Calculations on the reaction Si2H6(g) → SiH3* + SiH3* (dissociative adsorption) at the two atoms of one dimer (bare Ge and bare Ge) on Si0.75Ge0.25(001) 2×1 surface with spectator H adatoms away from the reaction site, its in-plane lattice fixed to that of Si (−1.0% strain) (2.36 nm² cell) with transition-state theory on RPBE//r²SCAN+rVV10 (remark: r2SCAN+rVV10 missed its lab check on barriers; one random arrangement of the alloy) yield a log10 of the rate of crossing the barrier in s⁻¹ (from the gas at 1 Torr, per free site, 400 °C) of -5.6, a log10 of the rate of crossing the barrier in s⁻¹ (from the gas at 1 Torr, per free site, 600 °C) of -3.9, a log10 of the rate of crossing the barrier in s⁻¹ (from the gas at 1 Torr, per free site, 800 °C) of -2.8 and a log10 of the rate of crossing the barrier in s⁻¹ (from the gas at 1 Torr, per free site, 1000 °C) of -2.0.
With B2GP-PLYP-D3(BJ)//ωB97X-D3(BJ), we obtain for gaseous Ni(OAc)⁻ (triplet, anion of: (acetato)nickel) (remark: the singlet is spin-contaminated, so the true gap is probably about twice this; a ground state's spin is unsure) an electronic energy of the singlet relative to the triplet of 0.14 eV.
With HSE06 on r²SCAN geometries, we obtain for a Zn atom (bonded to 4 O at 1.92 to 2.02 Å) in amorphous InGaZnO4 (defect-free, quenched sample 7) (remark: such values missed their lab check; a learned potential made the glass; the sign means little, as η is near 1) a quadrupole coupling C_Q of ⁶⁷Zn of -26.8 MHz.
Calculations on Sn3NiHf5 (space group P6_3/mcm) with r2SCAN yield a lattice constant a of 8.541 Å and a lattice constant c of 5.781 Å.
Calculations on splitting of Mo(CO)6* into co-products Mo(CO)5* and CO* on the (111) face of molybdenum with harmonic transition-state theory on r²SCAN+rVV10//rev-vdW-DF2 (remark: the same calculation in rev-vdW-DF2 missed its lab check on barriers) yield a log10 of the forward rate constant in s⁻¹ (200 °C) of 11.8, a log10 of the forward rate constant in s⁻¹ (300 °C) of 12.0, a log10 of the forward rate constant in s⁻¹ (400 °C) of 12.1, a log10 of the backward rate constant in s⁻¹ (300 °C, per site at unit coverages) of 1.0 and a log10 of the reaction probability per collision from the gas (300 °C) of 0.0.
Calculations on outward hopping of atomic H at the Pt(111) facet (the most weakly bound atom of an adsorbed layer of 14.8 H atoms/nm² (7 per cell), with the others left on the surface, from its most stable site 2.15 to 4.3 Å deep to that up to 2.15 Å deep, no tunneling) with r²SCAN+rVV10 + harmonic transition-state theory on rescaled rev-vdW-DF2 geometries and vibrations (remark: not checked against measurements) yield a log10 of the rate constant in s⁻¹ (200 °C) of 12.2, a log10 of the rate constant in s⁻¹ (300 °C) of 12.4 and a log10 of the rate constant in s⁻¹ (400 °C) of 12.5.
With r²SCAN-D4//ωB97X-D3(BJ), we obtain for the reaction NbOF3(g) + e⁻ → NbF3⁺(g) + O(g) + 2e⁻ (remark: not checked against measurements) a thermochemical threshold energy at 0 K of 16.11 eV.
With DD-r²SCAN, we obtain for interstitial Cr in diamond-cubic Ge (space group Fd-3m) (in its lowest form at each charge) an isotropic principal value of the elastic dipole (positive if it expands the crystal) (charge +1, Fermi level at the valence band top) of 6.2 eV.
Calculations on the gas-phase reaction WO2I2 + NH3 → WO2I(NH2) + HI with ωB97M-V//PBE0-D3(BJ) (remark: not checked against measurements) yield a reaction enthalpy at 298 K of 23.2 kJ/mol, a Gibbs energy of reaction at 298 K and 1 bar of 23 kJ/mol, a Gibbs energy of reaction at 500 K and 1 bar of 21 kJ/mol and a Gibbs energy of reaction at 700 K and 1 bar of 18 kJ/mol.
With r2SCAN, we obtain for a W_i center in AlN (in the lowest form on its migration path) (remark: not checked against measurements) a relaxation volume (charge +2, Fermi level at the valence band top) of 16.6 Å³ and a relaxation volume (charge +2, Fermi level at the conduction band bottom) of 30.1 Å³.
With B3LYP-D4/C-PCM with no outer waters, we obtain for aqueous [Co(C2H4N4)(H2O)5]²⁺ (octahedral, quartet, ligand bound by 1 ring N, protonated at ring N; ligand, in any protonation state: 3-amino-1,2,4-triazole) a bond length from Co to the ligand's ring N of 2.078 Å, a shortest bond length from Co to water of 2.130 Å and a longest bond length from Co to water of 2.158 Å.
Calculations on the aqueous equilibrium C6H20N4²⁺ ⇌ C6H19N4⁺ + H⁺ (ligand, in any protonation state: triethylenetetramine) with ωB97M-V/SMD//B3LYP-D4 with no outer waters and a literature proton hydration energy (remark: this method missed its lab check; the method's mean absolute error on like measurements is 3.0 log units) yield a pKa at 25 °C of 6.5 and a standard Gibbs energy of reaction at 25 °C of 37.0 kJ/mol.
Calculations on P42/nmc tetragonal Hf0.5Zr0.5O2, Al on 12.5% of cation sites, compensating O vacancies on 3.12% of O sites (clamped to the polar phase's (111) plane at 0% biaxial strain, in its own lowest orientation, one quasi-random Hf14Zr14Al4O62 cell) with r²SCAN+rVV10 (remark: the tetragonal cell is distorted, and is tetragonal only on average) yield an effective coordination number of O of 3.1 and a mean bond length of O of 2.084 Å.
With optB88-vdW//rev-vdW-DF2, we obtain for the reaction Rh(C2H4)2(Cp)* → Rh(cyclo[CCHCHCHCH])(C2H4)2* + H* on Rh(111) precovered with 5.1 H per nm² (1.57 nm² cell) (remark: the same calculation in rev-vdW-DF2 missed its lab check on clean surfaces' barriers) an activation barrier from the adsorbed reactant of 0.58 eV and an energy of the transition state less that on the clean surface, both relative to the gas of 0.04 eV.
Calculations on gaseous GeF3 (name: trifluorogermyl radical) with PBE0-D3(BJ)//ωB97X-D3(BJ) (remark: not checked against measurements) yield a vertical ionization energy of 11.51 eV, an adiabatic ionization energy of 10.15 eV, a vertical electron affinity of 2.88 eV, an adiabatic electron affinity of 3.66 eV and an anion vertical detachment energy of 4.30 eV.
Calculations on C randomly substituted for N in HfN (space group Fm-3m) (12.0 per 100 lattice sites, or 24% of the N sites) with r²SCAN on PBEsol geometries yield a rough share of the projected density of states at the Fermi level (on Hf) of 82 %, a rough share of the projected density of states at the Fermi level (on N) of 14 % and a rough share of the projected density of states at the Fermi level (on C) of 4 %.